Simulation summary

HISS run on O vacancy near the amorphous SiO₂/amorphous InGaZnO₄ interface (model 2), within a-SiO₂, 2.9 Å beyond interface 1, first shell of 2 Si (remark: one site in one model; a metastable level in HSE06; the defect moves or rebonds away from this site; includes a wider rearrangement of the stack; the carrier is trapped on other atoms nearby; not converged with the cell's size; the same calculation in HSE06 missed its lab check) finished: (+1/0) charge transition level above the VBM of amorphous InGaZnO₄ = 2.44 eV